Computed values

zinc-blende SnGe, uniaxially strained by +1% along [111]; CHGNet 0.3.0 (machine-learned potential); V/N: 30 Å^3/atom
WMo5N6 (space group C2/m), uniaxially strained by +2% along [001]; PBEsol; V/N: 10 Å^3/atom